DFT results

| Compound | Symmetry | Theory | Remark | Energy of mixing from IrIn2 and CuIn2 in the Fm-3m structure [meV/atom] |
|---|---|---|---|---|
| CuIrIn4 | P4/mmm | r²SCAN | doubtful | -7.738 |